Computed values

Formula & Space group & Method & Remark & Mixing enthalpy with respect to P4/mbm Pt$_{3}$Al and P4/mbm Pd$_{3}$Al [meV atom⁻¹] \\
\hline
orthorhombic Al$_{4}$Pt$_{7}$Pd$_{5}$ & Amm2 & DFT (LDA) & doubtful: it includes the strain energy of another functional's geometry & -7.088 \\